Compound	Space group	Case	Theory	Remark	Result
monoclinic NdTm₃S₆	P2₁/m, No. 11	hydrogen in an interstitial position	r2SCAN, against HSE06's band edges	4f levels left out	defect's donor level, below the conduction-band bottom 0.36 eV; defect's deepest level, from the nearer band edge 0.36 eV; defect's acceptor level, above the valence-band top 1.43 eV
rhombohedral ordered In₀.₂Al₀.₈Sb₀.₈As₀.₂	R3m, No. 160	hydrogen in an interstitial position	r2SCAN+rVV10, against HSE06's band edges	-	defect's donor level, below the conduction-band bottom 0.51 eV; defect's acceptor level, above the valence-band top 0.62 eV; defect's deepest level, from the nearer band edge 0.51 eV; formation energy of interstitial H⁺ at the valence-band top 1.27 eV
trirutile ZnTa₂O₆	-	ruthenium in an interstitial position	r2SCAN, against HSE06's band edges	-	defect's donor level, below the conduction-band bottom 0.81 eV; defect's deepest level, from the nearer band edge 2.13 eV
hexagonal LiTaO₂	P6₃/mmc, No. 194	hydrogen in an interstitial position	r2SCAN+rVV10, against HSE06's band edges	-	defect's donor level, below the conduction-band bottom 0.94 eV; defect's acceptor level, above the valence-band top 1.76 eV; defect's deepest level, from the nearer band edge 0.94 eV
Sn2TeI2	R-3m	interstitial H	r2SCAN+rVV10, against HSE06's band edges	-	defect's donor level, below the conduction-band bottom 0.97 eV; defect's acceptor level, above the valence-band top 0.27 eV; defect's deepest level, from the nearer band edge 0.27 eV; formation energy of interstitial H⁺ at the valence-band top 1.57 eV
cubic BAs	F4̄3m, No. 216	hydrogen in an interstitial position	r2SCAN, against HSE06's band edges	-	defect's donor level, below the conduction-band bottom 1.20 eV; defect's acceptor level, above the valence-band top 1.09 eV; defect's deepest level, from the nearer band edge 0.75 eV; formation energy of interstitial H⁺ at the valence-band top 2.42 eV
YScAl2O6	Pmn21	interstitial Cu	r2SCAN, against HSE06's band edges	-	defect's donor level, below the conduction-band bottom 1.21 eV; defect's acceptor level, above the valence-band top 6.07 eV; defect's deepest level, from the nearer band edge 1.81 eV
SrCuMgGaS4	P31	P on S's site	r2SCAN, against HSE06's band edges	-	defect's donor level, below the conduction-band bottom 2.62 eV; defect's acceptor level, above the valence-band top 1.15 eV; defect's deepest level, from the nearer band edge 1.15 eV; peak energy of the acceptor's emission 1.62 eV; defect's classical barrier to capture 1.81 eV
CuHgAlTe3	C222	interstitial H	r2SCAN+rVV10, against HSE06's band edges	-	defect's donor level, below the conduction-band bottom 0.78 eV; defect's acceptor level, above the valence-band top 0.44 eV; defect's deepest level, from the nearer band edge 0.44 eV; formation energy of interstitial H⁺ at the valence-band top 1.27 eV
cubic LiAlC	F4̄3m, No. 216	hydrogen in an interstitial position	r2SCAN, against HSE06's band edges	-	defect's donor level, below the conduction-band bottom 0.07 eV; defect's acceptor level, above the valence-band top 1.48 eV; defect's deepest level, from the nearer band edge 0.07 eV; formation energy of interstitial H⁺ at the valence-band top 0.61 eV
BeSiO3	Ibam	interstitial Ni	r2SCAN, against HSE06's band edges	-	defect's donor level, below the conduction-band bottom 2.39 eV; defect's acceptor level, above the valence-band top 6.61 eV; defect's deepest level, from the nearer band edge 2.39 eV
CaMgO2	Pmmn	interstitial Cu	r2SCAN, against HSE06's band edges	-	defect's donor level, below the conduction-band bottom 0.68 eV; defect's deepest level, from the nearer band edge 1.26 eV; defect's acceptor level, above the valence-band top 5.28 eV
rhombohedral SrCaPI	R3m, No. 160	substitutional silicon on the phosphorus site	r2SCAN, against HSE06's band edges	-	defect's donor level, below the conduction-band bottom 1.51 eV; Si's acceptor level above the valence-band top 1.43 eV; defect's deepest level, from the nearer band edge 0.94 eV
MgZnSe4	P21/c	interstitial H	r2SCAN, against HSE06's band edges	-	defect's donor level, below the conduction-band bottom 1.28 eV; defect's acceptor level, above the valence-band top 0.64 eV; defect's deepest level, from the nearer band edge 0.64 eV; formation energy of interstitial H⁺ at the valence-band top 1.07 eV
two-layer pseudowollastonite (CaSiO₃)	-	substitutional nitrogen on the oxygen site	r2SCAN, against HSE06's band edges	-	defect's donor level, below the conduction-band bottom 4.78 eV; defect's acceptor level, above the valence-band top 2.28 eV; depth of N's deepest level 2.28 eV
MgCdZnS3	Cc	P on S's site	r2SCAN+rVV10, against HSE06's band edges	-	defect's donor level, below the conduction-band bottom 2.69 eV; defect's acceptor level, above the valence-band top 1.26 eV; defect's deepest level, from the nearer band edge 1.26 eV; peak energy of the acceptor's emission 1.59 eV; defect's classical barrier to capture 1.27 eV
hexagonal ZnBe₃Te₄	P6₃mc, No. 186	hydrogen in an interstitial position	r2SCAN, against HSE06's band edges	-	defect's donor level, below the conduction-band bottom 1.84 eV; defect's acceptor level, above the valence-band top 0.66 eV; defect's deepest level, from the nearer band edge 0.66 eV; formation energy of interstitial H⁺ at the valence-band top 1.52 eV
K2NiF4-type Ca₂GeO₄	I4/mmm, No. 139	ruthenium in an interstitial position	r2SCAN, against HSE06's band edges	-	defect's donor level, below the conduction-band bottom 1.56 eV; defect's deepest level, from the nearer band edge 2.15 eV
trigonal CaMg₃Se₄	P3̄m1, No. 164	substitutional arsenic on the selenium site	r2SCAN, against HSE06's band edges	-	defect's donor level, below the conduction-band bottom 2.57 eV; dopant acceptor level above the valence-band top 0.90 eV; defect's deepest level, from the nearer band edge 0.90 eV
tetragonal Zr₂O₂SeS	P4/nmm, No. 129	hydrogen in an interstitial position	r2SCAN+rVV10, against HSE06's band edges	-	defect's donor level, below the conduction-band bottom 0.05 eV; defect's acceptor level, above the valence-band top 1.30 eV; defect's deepest level, from the nearer band edge 0.05 eV; formation energy of interstitial H⁺ at the valence-band top 1.38 eV
triclinic K₈Ag₈Mg₈HfSn₇O₃₂	P1, No. 1	substitutional palladium on the silver site	r2SCAN+rVV10, against HSE06's band edges	-	defect's donor level, below the conduction-band bottom 2.06 eV; defect's acceptor level, above the valence-band top 2.02 eV; defect's deepest level, from the nearer band edge 0.95 eV; peak energy of the acceptor's emission 1.66 eV; defect's classical barrier to capture 1.96 eV
tetragonal CuBe₂AlTe₄	I4̄, No. 82	hydrogen in an interstitial position	r2SCAN+rVV10, against HSE06's band edges	-	defect's donor level, below the conduction-band bottom 1.70 eV; defect's acceptor level, above the valence-band top 0.67 eV; defect's deepest level, from the nearer band edge 0.67 eV; formation energy of interstitial H⁺ at the valence-band top 1.33 eV
double perovskite LiLa₂SbO₆	-	oxygen-site vacancy	r2SCAN, against HSE06's band edges	-	defect's donor level, below the conduction-band bottom 3.28 eV; defect's deepest level, from the nearer band edge 2.72 eV
monoclinic HgZn₂Be₂S₅	P2₁, No. 4	substitutional phosphorus on the sulfur site	r2SCAN+rVV10, against HSE06's band edges	-	defect's donor level, below the conduction-band bottom 2.45 eV; defect's acceptor level, above the valence-band top 0.91 eV; defect's deepest level, from the nearer band edge 0.91 eV; peak energy of the acceptor's emission 2.08 eV; defect's classical barrier to capture 2.62 eV